{"formula": "protolytic elimination of HCl from Zr(NH2)3Cl + NH3 to form Zr(NH2)4 in the gas phase", "xc": "collision-limit rate theory on PBE0-D3(BJ)//ωB97X-D3(BJ)", "remark": "the same calculation in ωB97M-V missed its lab check on rates; no saddle was found, and the real rate may be far lower", "log10 of an upper bound on the rate constant in cm³ molecule⁻¹ s⁻¹ (100 °C, high-pressure limit)": -25.4, "log10 of an upper bound on the rate constant in cm³ molecule⁻¹ s⁻¹ (200 °C, high-pressure limit)": -21.9, "log10 of an upper bound on the rate constant in cm³ molecule⁻¹ s⁻¹ (300 °C, high-pressure limit)": -19.5, "log10 of an upper bound on the rate constant in cm³ molecule⁻¹ s⁻¹ (400 °C, high-pressure limit)": -17.9}
{"formula": "monoclinic-phase HfO2(010) between two Pt(111) electrodes", "case": "O atom (bonded to 4 Hf at 2.08 to 2.30 Å; 3.8 Å from the defect's centre; 4.1 Å into the monoclinic HfO2(010) from the electrode's outer plane) at interstitial N (1.2 Å outside the electrode's outer plane) in a stack", "xc": "LAK ΔSCF on r2SCAN geometries", "remark": "atoms' shifts narrowly missed their lab check; one small model of the interface; the shift's zero is unsure by a few tenths of an eV", "core-level O 1s binding-energy shift (relative to the mean line 3 to 5.5 Å from the metal in the monoclinic HfO2(010) without the defect) [eV]": 0.17}
{"formula": "O interstitial defect near the interface between SiO2 and the underlying Si3N4", "case": "5.8 Å into the amorphous SiO2 from interface 1, bonded to 1 O + 1 Si at charge 0, bonded to 2 Si at charge -2", "xc": "HISS", "remark": "one site in one model; the defect moves or rebonds away from this site; its depth differs with its charge; the same calculation in HSE06 missed its lab check", "transition level above valence band of amorphous Si3N4 (0/-2) [eV]": 0.79}
{"formula": "nitrided SiO2 on 4H-SiC(11-20)", "case": "N atom (bonded to 1 C at 1.55 Å and 2 Si at 1.78 to 1.80 Å; bonded to the added C; 0.9 Å into the 4H-SiC from the interface) at C on Si's site (charge 0; 0.9 Å into the 4H-SiC from the interface) in a stack", "xc": "HSE06", "remark": "one small model of the interface", "intrinsic-atomic-orbital (IAO) charge of N (ground state) [e]": -0.83}
{"formula": "amorphous In-Ga-Zn oxide (In:Ga:Zn = 2:3:1)", "case": "O atom (bonded to 4 In at 2.11 to 2.33 Å), defect-free, quenched sample 7", "xc": "LAK on r2SCAN geometries", "remark": "such values missed their lab check; a learned potential made the glass", "quadrupole coupling C_Q of ¹⁷O [MHz]": -1.56}
{"formula": "the reaction Ru(C6H6)(chd)* + O* → Ru(cyclo[CCHCHCHCHCH])(chd)* + OH* on Ru(10-15) precovered with 5.9 O per nm²", "case": "1.69 nm² cell, chd: 1,3-cyclohexadiene", "xc": "rev-vdW-DF2", "remark": "the layer rearranges into a higher form than its reference, and a lower one may exist; the search may have missed a lower arrangement of the layer", "C-H distance in the transition state (breaking bond) [Å]": 1.41, "H-O distance in the transition state (forming bond) [Å]": 1.28, "magnitude of the transition state's imaginary frequency (rigid slab) [cm-1]": 1617, "net Bader charge on the adsorbate in the transition state [e]": -0.69, "zero-point correction to the forward barrier [eV]": -0.16}
{"formula": "SiO2 on Si0.75Ge0.25(110) strained to Si", "case": "O atom (bonded to 2 Si at 1.63 to 1.64 Å with an angle of 125°; 2.5 Å from the defect's centre; 1.1 Å into the amorphous SiO2 from the interface) at interstitial H (charge +1; 1.4 Å into the Si0.75Ge0.25 from the interface) in a stack", "xc": "HSE06 ΔSCF", "remark": "atoms' shifts narrowly missed their lab check; one small model of the interface", "core-level O 1s binding-energy shift (relative to the same atom without the defect) [eV]": 0.73}
{"formula": "aqueous Si(OH)F2-OSiH3 + OH⁻ reaction (Si–O cleavage, SiO2 cluster model)", "case": "6 further explicit waters, etchant at 1 mol/L, associative path", "xc": "ωB97M-V/SMD//B3LYP-D4", "remark": "this method missed its lab check", "Gibbs energy barrier at 25 °C (largest rise from the reactants or any minimum reached first) [kJ/mol]": 65.3, "log10 of the Eyring rate per bond in s⁻¹ (25 °C, 1 mol/L of etchant)": 1.4}
{"formula": "amorphous InGaO_x (In/Ga = 1/2)", "case": "O atom (bonded to 1 In and 3 Ga; 3.84 Å from the defect) at an O vacancy holding one H (charge +1; as H on metal; the missing O was bonded to 3 In and 1 Ga; nearest metals Ga at 1.9 Å, In at 2.1 Å, In at 2.3 Å, In at 2.7 Å and In at 3.6 Å)", "xc": "LAK on r2SCAN geometries", "remark": "such values missed their lab check; a learned potential made the glass", "quadrupole coupling C_Q of ¹⁷O [MHz]": -2.53}
{"formula": "SiHI2* on Si-terminated CoSi2(111) precovered by PF3* at 1.8 nm⁻²", "case": "1.12 nm² cell", "xc": "r2SCAN+rVV10//rev-vdW-DF2", "remark": "the same calculation in rev-vdW-DF2 missed its lab check on clean surfaces; an adsorbed state may be short-lived", "change in adsorption energy from the clean surface (positive if weaker) [eV]": -0.06}
{"formula": "hydroxylated (101) face of α-cristobalite SiO2 with 4.9 OH nm⁻² present as single silanols", "case": "band of the Hf-Cl stretch of Cl bonded to Hf (the higher in wavenumber of 2 such; one mode per cell) at the reacting site after the step Si-O-H* + HfCl4 → Si-O-HfCl3* + HCl (earlier: SiCl4 binds at O-H and loses Cl as HCl, then H2O replaces the grafted group's Cl with OH, releasing HCl (three times)), 1.6 nm² cell", "xc": "rev-vdW-DF2", "remark": "the product may have lower forms", "mean length of the stretching bonds [Å]": 2.336}
{"formula": "cubic diamond (C)", "case": "defect pair of Mg on a lattice site and Be on a lattice site, in its lowest form at each charge", "xc": "HSE06", "transition level above the valence band top at a hydrostatic volume change of -1.5% (-1/-2) [eV]": 3.172, "transition level above the valence band top at a hydrostatic volume change of +1.5% (-1/-2) [eV]": 3.120, "transition level above the valence band top at -2% biaxial strain in the (001) plane in the most favourable orientation (-1/-2) [eV]": 3.184, "transition level above the valence band top at +2% biaxial strain in the (001) plane in the most favourable orientation (-1/-2) [eV]": 2.922, "transition level above the valence band top at -1% strain under uniaxial stress along [110] in the most favourable orientation (-1/-2) [eV]": 3.092, "transition level above the valence band top at +1% strain under uniaxial stress along [110] in the most favourable orientation (-1/-2) [eV]": 3.100}
{"formula": "calcium and tin co-doped AlN, rocksalt phase, at 4.17% and 4.17% of the cation sites, respectively", "case": "stress-free, one quasi-random Al44Ca2Sn2N48 cell", "xc": "r2SCAN+rVV10", "remark": "not checked against measurements", "lattice constant a [Å]": 4.103}
{"formula": "Nb4N3", "sg": "#139", "case": "vacancy-assisted K migration, on Nb's site, paired with a vacancy of Nb", "xc": "r2SCAN", "remark": "not checked against measurements; the host rearranges differently round the pair and the lone vacancy", "solute-vacancy binding energy (positive if they attract) [eV]": 0.10}
{"formula": "Zn at the fcc Rh Σ9 (221)[1-10] symmetric tilt GB", "case": "substituting for Rh 1.7 Å from the boundary plane, one solute atom per 0.87 nm²", "xc": "r2SCAN", "remark": "this method missed its lab check", "segregation energy from a substitutional site in bulk Rh (negative if bound) [eV]": -0.10}
{"formula": "protolytic elimination of HCl from MoCl4 + CH3SH to form Mo(CH3S)Cl3 in the gas phase", "xc": "CCSD(T)//ωB97X-D3(BJ)", "remark": "the same calculation in ωB97M-V missed its lab check on activation energies; its basis overbinds saddles with such heavy atoms, so the barrier is probably too low", "activation enthalpy at 298 K (from separated reactants, triplet path) [kJ/mol]": 21.7}
{"formula": "non-crystalline InGaZnO4", "case": "O atom (bonded to 2 In, 1 Ga and 1 Zn; 2.98 Å from the defect) at an O vacancy holding two H (charge 0; as one H on metal and a hydroxyl; the missing O was bonded to 3 In; nearest metals In at 2.0 Å, In at 2.2 Å, In at 2.3 Å, Zn at 3.0 Å and In at 3.2 Å)", "xc": "r2SCAN", "remark": "not checked against measurements; a learned potential made the glass; includes a lasting rearrangement of the glass; with the core hole its sign may differ", "initial-state O 1s binding-energy shift (relative to its element's mean in the defect-free film) [eV]": 0.12, "initial-state O 1s binding-energy shift (relative to the same atom without the defect) [eV]": 0.44}
{"formula": "non-crystalline HfO2 on top of a single MoS2 monolayer", "case": "Hf atom (bonded to 5 O at 1.95 to 2.31 Å and 1 S at 2.52 Å; 2.3 Å from the defect's centre; 2.2 Å into the amorphous HfO2 from the interface) at an O vacancy (charge 0; 1.1 Å into the amorphous HfO2 from the interface) in a stack", "xc": "r2SCAN ΔSCF on HSE06+D3(BJ) geometries", "remark": "atoms' shifts narrowly missed their lab check; one small model of the interface; includes a wider rearrangement of the stack; atoms move off their sites; the frozen core made Hf's shifts 21% too large in test molecules", "core-level Hf 4f binding-energy shift (relative to the mean line inside the amorphous HfO2 without the defect) [eV]": -0.79}
{"formula": "gas-phase protolysis Ni(CH2CHCH2)Cp + CH3SH → Ni(CH2CHCH2)(CH3S) + CpH", "xc": "ωB97X-D3(BJ)", "Ni-C distance (reacting bond in the first reactant) [Å]": 2.08, "Ni-C Mayer bond order (reacting bond in the first reactant)": 1.74, "Hirshfeld charge on the Ni in the first reactant [e]": 0.10, "H-S distance (reacting bond in the second reactant) [Å]": 1.34, "H-S Mayer bond order (reacting bond in the second reactant)": 0.98}
{"formula": "Pca2₁ Hf0.5Zr0.5O2 with 6.25% Sn on the cation sites", "case": "clamped to the polar phase's (111) plane at +2% biaxial strain, in its own lowest orientation, one quasi-random Hf15Zr15Sn2O64 cell", "xc": "r2SCAN", "remark": "not checked against measurements", "energy relative to the polar Pca21 film [meV per formula unit]": 0.0}
{"formula": "Rh_i in a-SiCN:H ([H] = 21 at.%)", "case": "Fermi level at mid-gap", "xc": "PBEsol on r2SCAN geometries", "remark": "not checked against measurements; the glass is a bond-switching model; no lower charge was tried; the guest binds to a flaw of the glass in some cells", "most stable charge state [e]": -1}
{"formula": "amorphous Ga-Zn oxide (Ga:Zn = 1:5)", "case": "60 Zn atoms, defect-free, quenched sample 6", "xc": "r2SCAN with semicore states", "remark": "such values missed their lab check; a learned potential made the glass", "mean size of the quadrupole coupling C_Q of ⁶⁷Zn (over all) [MHz]": 21.9, "mean size of the quadrupole coupling C_Q of ⁶⁷Zn (over the 55 bonded to 4 O) [MHz]": 22.1, "mean size of the quadrupole coupling C_Q of ⁶⁷Zn (over the 5 bonded to 5 O) [MHz]": 19.6}
{"formula": "TS of the protolysis SiHCl2F(g) + HF(g) → SiHClF2(g) + HCl(g)", "case": "singlet path", "xc": "ωB97X-D3(BJ)", "H-Cl distance (forming bond) [Å]": 1.68, "H-Cl Mayer bond order (forming bond)": 0.35}
{"formula": "glassy Zr2Al2O7", "case": "reaction Al-O + H2 → Al-H + H-O of one molecule with one Al-O bond, at one 1.86 Å bond picked for a low transition state, with the attacked Al bonded to 5 O, and the leaving O to 2 Al and 2 Zr at angles of 90°, 132° and 140° to the bond", "xc": "rev-vdW-DF2 on r2SCAN+rVV10 geometries", "remark": "barely checked against measurements; a learned potential made the glass; probably about 0.2 eV too low, to judge by coupled cluster on molecules; the search is unsure in glasses with a metal", "transition-state energy (relative to the free gas and the empty glass) [eV]": 1.31, "activation barrier (from the molecule's lowest state beside the bond) [eV]": 0.29}